First-principles data

gas-phase dissociative ionization e⁻ + SiEt2Cl → SiEtCl⁺ + C2H5 + 2 e⁻ / r2SCAN-D4//ωB97X-D3(BJ) (remark: not checked against measurements) / thermochemical threshold energy at 0 K: 10.39 eV